Computed values

[HSE06+SOC] BaLaAgTeS₂ [Cmcm, No. 63]: conductivity-to-relaxation-time ratio (undoped, a direction, 900 K) = 0.00020 ×10¹⁸ per Ω m s, intrinsic b-axis conductivity per unit relaxation time (σb/τ) at T = 900 K = 1.7e-05 ×10¹⁸ per Ω m s, c-axis electrical conductivity per relaxation time σ/τ of the undoped material at 900 K = 6.2e-05 ×10¹⁸ per Ω m s
[HSE06+SOC] ZnGeSe₂ [P3m1, No. 156]: conductivity-to-relaxation-time ratio (undoped, a direction, 900 K) = 0.00087 ×10¹⁸ per Ω m s, c-axis electrical conductivity per relaxation time σ/τ of the undoped material at 900 K = 0.00035 ×10¹⁸ per Ω m s
[r²SCAN+SOC] Ag(C₄H₄N₂)(NO₂) [C2/c, No. 15]: relaxation-time-normalized electrical conductivity of the undoped crystal at 900 K = 0.00020 ×10¹⁸ per Ω m s
[HSE06+SOC] Ga₅P₃Se₃ [Pmm2, No. 25]: conductivity-to-relaxation-time ratio (undoped, a direction, 900 K) = 0.00063 ×10¹⁸ per Ω m s, intrinsic b-axis conductivity per unit relaxation time (σb/τ) at T = 900 K = 0.00018 ×10¹⁸ per Ω m s, c-axis electrical conductivity per relaxation time σ/τ of the undoped material at 900 K = 0.00026 ×10¹⁸ per Ω m s
[HSE06+SOC] Ba₂SnSbP [P2₁/m, No. 11]: undoped electrical conductivity over relaxation time along the best-conducting direction at 300 K = 0.049 ×10¹⁸ per Ω m s, undoped electrical conductivity over relaxation time along the best-conducting direction at 600 K = 1.1 ×10¹⁸ per Ω m s, undoped electrical conductivity over relaxation time along the best-conducting direction at 900 K = 3.6 ×10¹⁸ per Ω m s, second-largest principal value of intrinsic σ/τ at 300 K = 0.018 ×10¹⁸ per Ω m s, second-largest principal value of intrinsic σ/τ at 600 K = 0.39 ×10¹⁸ per Ω m s, second-largest principal value of intrinsic σ/τ at 900 K = 1.3 ×10¹⁸ per Ω m s
[r²SCAN+SOC] ZrGeTe₄ [Cmc2₁, No. 36] (remark: The undoped crystal's own electrons and holes change the coefficient by 10 μV/K or more up to 10¹⁹ per cm³ at 600 K and up to 10¹⁹ at 900 K, and the second set's often at heavier doping and lower temperature too. Those values, of which some even have their sign reversed, hang on the gap, and on giving electrons and holes the same relaxation time. r2SCAN usually makes a gap too narrow. HSE06 gives these bands a gap of 0.62 eV): c-axis electrical conductivity per relaxation time σ/τ of the undoped material at 300 K = 0.0010 ×10¹⁸ per Ω m s, c-axis electrical conductivity per relaxation time σ/τ of the undoped material at 600 K = 0.10 ×10¹⁸ per Ω m s, c-axis electrical conductivity per relaxation time σ/τ of the undoped material at 900 K = 0.57 ×10¹⁸ per Ω m s
[r²SCAN+SOC] Bi₅CuS₈ [C2, No. 5] (remark: The undoped crystal's own electrons and holes change the coefficient by 10 μV/K or more up to 10²⁰ per cm³ at 300 K, up to 10²⁰ at 600 K and up to 10²¹ at 900 K, and the second set's often at heavier doping and lower temperature too. Those values, of which some even have their sign reversed, hang on the overlap, and on giving electrons and holes the same relaxation time. r2SCAN can close a real gap. HSE06 gives these bands a gap of 0.32 eV): lowest principal conductivity over scattering time at 300 K without doping = 0.28 ×10¹⁸ per Ω m s, lowest principal conductivity over scattering time at 600 K without doping = 0.47 ×10¹⁸ per Ω m s, lowest principal conductivity over scattering time at 900 K without doping = 0.63 ×10¹⁸ per Ω m s
[r²SCAN+SOC] germanium ditelluride (GeTe₂) [I4̄2d, No. 122] (remark: The undoped crystal's own electrons and holes change the coefficient by 10 μV/K or more up to 10¹⁹ per cm³ at 600 K and up to 10²⁰ at 900 K, and the second set's often at heavier doping and lower temperature too. Those values, of which some even have their sign reversed, hang on the gap, and on giving electrons and holes the same relaxation time. r2SCAN usually makes a gap too narrow. HSE06 gives these bands a gap of 0.61 eV): conductivity-to-relaxation-time ratio (undoped, a direction, 300 K) = 0.0093 ×10¹⁸ per Ω m s, conductivity-to-relaxation-time ratio (undoped, a direction, 600 K) = 0.30 ×10¹⁸ per Ω m s, conductivity-to-relaxation-time ratio (undoped, a direction, 900 K) = 1.3 ×10¹⁸ per Ω m s, c-axis electrical conductivity per relaxation time σ/τ of the undoped material at 300 K = 0.013 ×10¹⁸ per Ω m s, c-axis electrical conductivity per relaxation time σ/τ of the undoped material at 600 K = 0.35 ×10¹⁸ per Ω m s, c-axis electrical conductivity per relaxation time σ/τ of the undoped material at 900 K = 1.4 ×10¹⁸ per Ω m s
[HSE06] TbIrSi₃ [I4mm, No. 107]: conductivity-to-relaxation-time ratio (undoped, a direction, 300 K) = 410 ×10¹⁸ per Ω m s, conductivity-to-relaxation-time ratio (undoped, a direction, 600 K) = 410 ×10¹⁸ per Ω m s, conductivity-to-relaxation-time ratio (undoped, a direction, 900 K) = 410 ×10¹⁸ per Ω m s, c-axis electrical conductivity per relaxation time σ/τ of the undoped material at 300 K = 400 ×10¹⁸ per Ω m s, c-axis electrical conductivity per relaxation time σ/τ of the undoped material at 600 K = 400 ×10¹⁸ per Ω m s, c-axis electrical conductivity per relaxation time σ/τ of the undoped material at 900 K = 400 ×10¹⁸ per Ω m s
[HSE06+SOC] CoAuS₂ [R3̄m, No. 166]: conductivity-to-relaxation-time ratio (undoped, a direction, 600 K) = 6.7e-05 ×10¹⁸ per Ω m s, conductivity-to-relaxation-time ratio (undoped, a direction, 900 K) = 0.0065 ×10¹⁸ per Ω m s, c-axis electrical conductivity per relaxation time σ/τ of the undoped material at 600 K = 9.9e-05 ×10¹⁸ per Ω m s, c-axis electrical conductivity per relaxation time σ/τ of the undoped material at 900 K = 0.0090 ×10¹⁸ per Ω m s
[HSE06+SOC] ZrPtGe [Pnma, No. 62]: c-axis electrical conductivity per relaxation time σ/τ of the undoped material at 300 K = 12 ×10¹⁸ per Ω m s, c-axis electrical conductivity per relaxation time σ/τ of the undoped material at 600 K = 17 ×10¹⁸ per Ω m s, c-axis electrical conductivity per relaxation time σ/τ of the undoped material at 900 K = 23 ×10¹⁸ per Ω m s
[r²SCAN+SOC] NaSnP [P6₃mc, No. 186] (remark: The undoped crystal's own electrons and holes change the coefficient by 10 μV/K or more up to 10¹⁹ per cm³ at 900 K, and the second set's often at heavier doping and lower temperature too. Those values hang on the gap, and on giving electrons and holes the same relaxation time. r2SCAN usually makes a gap too narrow. HSE06 gives these bands a gap of 1.04 eV): conductivity-to-relaxation-time ratio (undoped, a direction, 600 K) = 0.0038 ×10¹⁸ per Ω m s, conductivity-to-relaxation-time ratio (undoped, a direction, 900 K) = 0.096 ×10¹⁸ per Ω m s, c-axis electrical conductivity per relaxation time σ/τ of the undoped material at 600 K = 0.0069 ×10¹⁸ per Ω m s, c-axis electrical conductivity per relaxation time σ/τ of the undoped material at 900 K = 0.17 ×10¹⁸ per Ω m s
[r²SCAN+SOC] MgNb4O10 [P1] (remark: The undoped crystal's own electrons and holes change the coefficient by 10 μV/K or more up to 10¹⁹ per cm³ at 600 K and up to 10²⁰ at 900 K, and the second set's often at heavier doping and lower temperature too. Those values, of which some even have their sign reversed, hang on the gap, and on giving electrons and holes the same relaxation time. r2SCAN usually makes a gap too narrow. HSE06 gives these bands a gap of 1.26 eV): relaxation-time-normalized electrical conductivity of the undoped crystal at 300 K = 0.00013 ×10¹⁸ per Ω m s, relaxation-time-normalized electrical conductivity of the undoped crystal at 600 K = 0.070 ×10¹⁸ per Ω m s, relaxation-time-normalized electrical conductivity of the undoped crystal at 900 K = 0.65 ×10¹⁸ per Ω m s
[r²SCAN+SOC] Rb₂PtAs₂ [Cmcm, No. 63] (remark: The undoped crystal's own electrons and holes change the coefficient by 10 μV/K or more up to 10¹⁹ per cm³ at 600 K and up to 10²⁰ at 900 K, and the second set's often at heavier doping and lower temperature too. Those values, of which some even have their sign reversed, hang on the gap, and on giving electrons and holes the same relaxation time. r2SCAN usually makes a gap too narrow. HSE06 gives these bands a gap of 1.15 eV): conductivity-to-relaxation-time ratio (undoped, a direction, 300 K) = 0.00020 ×10¹⁸ per Ω m s, conductivity-to-relaxation-time ratio (undoped, a direction, 600 K) = 0.14 ×10¹⁸ per Ω m s, conductivity-to-relaxation-time ratio (undoped, a direction, 900 K) = 1.3 ×10¹⁸ per Ω m s, intrinsic b-axis conductivity per unit relaxation time (σb/τ) at T = 300 K = 1.2e-05 ×10¹⁸ per Ω m s, intrinsic b-axis conductivity per unit relaxation time (σb/τ) at T = 600 K = 0.0049 ×10¹⁸ per Ω m s, intrinsic b-axis conductivity per unit relaxation time (σb/τ) at T = 900 K = 0.039 ×10¹⁸ per Ω m s
[r²SCAN+SOC] ordered BeSn₀.₅Si₀.₅As₂ [I4̄, No. 82] (remark: The undoped crystal's own electrons and holes change the coefficient by 10 μV/K or more up to 10¹⁸ per cm³ at 900 K, and the second set's often at heavier doping and lower temperature too. Those values hang on the gap, and on giving electrons and holes the same relaxation time. r2SCAN usually makes a gap too narrow. HSE06 gives these bands a gap of 1.20 eV): relaxation-time-normalized electrical conductivity of the undoped crystal at 600 K = 0.00065 ×10¹⁸ per Ω m s, relaxation-time-normalized electrical conductivity of the undoped crystal at 900 K = 0.022 ×10¹⁸ per Ω m s
[HSE06+SOC] InGaAlSb3 [Imm2]: relaxation-time-normalized electrical conductivity of the undoped crystal at 600 K = 0.0019 ×10¹⁸ per Ω m s, relaxation-time-normalized electrical conductivity of the undoped crystal at 900 K = 0.044 ×10¹⁸ per Ω m s